Calculated properties

RbKHgP (rubidium potassium mercury phosphide) [P63mc] by HSE06 => average volume per atom 32.5 Å³/atom
PtInSi [F-43m] by LDA => average volume per atom 18.5 Å³/atom
Al5PBi2Sb2 [Imm2] by LDA => average volume per atom 27.4 Å³/atom
Ti-Hf-Nb-In compound Ti6HfNb2In3 [Cmmm] by HSE06 => average volume per atom 18.7 Å³/atom
Pb2TeCl2 [R-3m] by rVV10 => average volume per atom 32.5 Å³/atom
1T-niobium disulfide by GFN1-xTB (tight binding) => average volume per atom 15.3 Å³/atom
V9Ti2Re [Cmmm] by r2SCAN => average volume per atom 13.9 Å³/atom
Hf3ZrCN3 [Pm-3m] by r²SCAN+SOC => average volume per atom 11.9 Å³/atom